Compound	Space group	System	Method	Remark	Result
the aqueous cleavage of the In-As bond of In(OH)2(H2O)-AsH2 (a cluster model of InAs) by water	-	4 further explicit waters, in pure water, hydrolysis	LC-ωPBE-D3(BJ)/SMD//B3LYP-D4	this method missed its lab check; in ωB97M-V/SMD it lies below a neighboring minimum, so is no barrier from that side; includes the metal's uptake of water; the metal may hold too few waters	Gibbs energy of the second transition state relative to the separated reactants (In-As breaks, 25 °C) 34.6 kJ/mol
elementary step SiHBr₂* → SiBr₂* + H* on the Si-terminated (210) surface of HfSi (cell with b < c < a)	-	-	r2SCAN+rVV10//rev-vdW-DF2	not checked against measurements	reaction energy (each species adsorbed separately) 0.21 eV
ligand-exchange pathway from MoO₂(CH₃)Br + Al(CH₃)₃ to MoO₂(CH₃)₂ + Al(CH₃)₂Br in the gas phase	-	-	ωB97X-D3(BJ)	-	Al-Br distance (new bond in the second product) 2.27 Å; Al-Br Mayer bond order (new bond in the second product) 1.12; Hirshfeld charge on the Al in the second product 0.55 e
VSi₂ (vanadium disilicide)	P6₂22, No. 180	random vacancies on the Si sublattice, 5.8 per 100 lattice sites, i.e. 9% of the Si sublattice, ferromagnetic initialization	LDA on PBEsol geometries	-	density of states at the Fermi level 0.53 states/(eV atom)
α-cristobalite SiO₂(101) with 4.9 NH₂ per nm²	-	etch step (*O)3Si(NH2) + HCl(g) → (*O)3SiCl + NH3(g) (HCl replacing NH2), computational cell spanning 1.63 nm² in the surface plane	transition-state theory on HSE06-D3(BJ)//r2SCAN+rVV10 with a CCSD(T) cluster correction	r2SCAN+rVV10 missed its lab check on barriers; a higher saddle may lie on the way; a lower path may exist; the saddle covers only a later part of the step; the surface is metastable, as it has a lower form	log10 of the rate of crossing the barrier in s⁻¹ (from the gas at 1 Torr, per free site, 25 °C) -9.1; log10 of the rate of crossing the barrier in s⁻¹ (from the gas at 1 Torr, per free site, 250 °C) -4.0; log10 of the rate of crossing the barrier in s⁻¹ (from the gas at 1 Torr, per free site, 600 °C) -1.3
non-crystalline In-Ga oxide of metal composition In:Ga = 2:1	-	Ga atom (bonded to 4 O; 3.58 Å from the defect) at interstitial H (charge -1; as H on metal; nearest metals Ga at 1.7 Å, In at 1.9 Å, In at 2.9 Å, In at 3.2 Å and Ga at 3.6 Å)	DFT (r2SCAN)	such values missed their lab check; a learned potential made the glass; usually not the lowest form at this charge	quadrupole coupling C_Q of ⁷¹Ga 24.3 MHz; field-gradient asymmetry η 0.56
beta-gallium oxide	C2/m, No. 12	oxygen self-interstitial complexed with hafnium substituting for gallium, charge 0, spin 1/2, on the Ga site with 6 O at a mean 2.00 Å, about C1 symmetry, nucleus: O with 2 Ga at 1.86 to 1.92 Å, 1 Hf at 2.05 Å and 1 O at 2.05 Å, 2.05 Å from the atom with the most spin	PBEsol on HSE06 geometries	this charge is never the stable one	isotropic ¹⁷O hyperfine coupling a -35.5 MHz; axial ¹⁷O hyperfine coupling b (A∥ = a + 2b) -46.6 MHz; quadrupole coupling eQVzz/h of ¹⁷O -2.46 MHz; net spin on the atom (in its Voronoi cell) 0.271 electrons
monoclinic ZrO₂(1̄11), initially bare, with O replaced by 2 Cl at 3.0 per nm²	-	recoil ejection of ZrCl from the surface, outward-normal kick to the whole ZrCl group incl. shared ligands, 4 Zr-O, 1 Zr-Cl and 1 Cl-Zr bonds to the surface, Zr 2.35 Å below the highest atom, 1.33 nm² cell, 0 K, one trajectory, 21.91 eV recoil	r2SCAN molecular dynamics	-	gain in potential energy (at 9.17 fs) 1.75 eV; gain in potential energy (at 19.05 fs) 4.27 eV; gain in potential energy (at 29.54 fs) 6.01 eV; gain in potential energy (at 40.68 fs) 7.23 eV; gain in potential energy (at 54.04 fs) 8.12 eV; gain in potential energy (at 70.72 fs) 9.49 eV
AlF3	-	recoiling F atom, α-AlF3 structure, bonded to 2 Al, 176-atom cell at 0 K, kicked about 3° off the line of one of its bonds, away from that neighbour, 29° from pointing at a bonded neighbour, 57° from the c axis, on a line that passes 0.8 Å from the F atom 5.0 Å ahead, one trajectory after a recoil of 39.1 eV	r2SCAN molecular dynamics	-	distance of the struck atom from its site (at 342.76 fs) 3.44 Å
normal Al-O bond close to the amorphous Al₂O₃/SnO(001) interface	-	0.4 Å into the amorphous Al2O3 from interface 1, total charge 0, reaction: Al-O + HF → Al-F + H-O	HISS	one path at one site in one model; the bonds that change differ from those named; an end point may not be fully relaxed; may include a change elsewhere in the stack; not checked against measurements	energy of the final state relative to the neutral site alone and HF in the gas -0.76 eV
CoSi	P213	Cl migration by the interstitial mechanism, under 1 bar of Cl2, as if the solution stayed dilute and no compound formed	PBEsol + harmonic transition-state theory on rescaled r2SCAN geometries and vibrations	not checked against measurements; the small cell strains the interstitial, raising its energy; the small cell strains the saddle, raising its energy; one saddle of the network is mostly a move of host atoms, with an assumed prefactor; an unconverged hop may be higher; a lower path may have been missed	log10 of the permeability in atoms/(m s) (100 °C) -104.1; log10 of the permeability in atoms/(m s) (400 °C) -50.3; log10 of the permeability in atoms/(m s) (800 °C) -25.3
V_O near the orthorhombic HfO₂(100)/amorphous SiO₂ interface	-	interface 1, depth 1.9 Å into a-SiO₂, 2 silicon neighbors	hybrid DFT (HSE06)	one site in one model; a metastable level; the defect moves or rebonds away from this site; not converged with the cell's size; this method missed its lab check; includes rebonding	mass-weighted displacement ΔQ between the charge states (+2/+1) 26.3 amu^½ Å
the reaction CH3CH2I* → CH2CH2I* + H* on Rh(111) precovered with 9.9 CO per nm²	-	1.01 nm² cell	harmonic transition-state theory on rev-vdW-DF2	this method missed its lab check on clean surfaces' barriers	log10 of the forward rate constant in s⁻¹ (200 °C) -0.8; log10 of the forward rate constant in s⁻¹ (300 °C) 1.4; log10 of the forward rate constant in s⁻¹ (400 °C) 2.9; log10 of the backward rate constant in s⁻¹ (300 °C, per site at unit coverages) 9.3; log10 of the reaction probability per collision from the gas (300 °C, if the layer doesn't block it) -8.3
AlN (aluminum nitride)	-	silicon substituting for aluminum complexed with gallium substituting for aluminum, charge +1, atom: Si with 4 N at 1.77 to 1.78 Å, part of the defect	PBEsol ΔSCF on r2SCAN geometries	such values missed their lab check; the frozen core may make Si's shifts 10 to 20% too large	core-level Si 2p binding-energy shift (relative to Si on Al's site at charge +1) -0.05 eV
the aqueous cleavage of the Si-Ge bond of Si(GeH3)(OH)2-GeH3 (a cluster model of SiGe) by HF with HCl	-	3 further explicit waters, etchant at 1 mol/L, its parts already together, associative path	ωB97M-V/C-PCM//B3LYP-D4	this method missed its lab check; in ωB97M-V/SMD it lies below a neighboring minimum, so is no barrier from that side	Gibbs energy of the second transition state relative to the separated reactants (2 H transfers, 25 °C) 68.0 kJ/mol; Gibbs energy of the fourth transition state relative to the separated reactants (2 H transfers, 25 °C) 64.5 kJ/mol
Os	P63/mmc	dissolved Sb	optB86b-vdW on r2SCAN geometries	the same calculation in r2SCAN missed its lab check on differences between solutes	equilibrium activation energy of diffusion by vacancies, from its most stable site 5.70 eV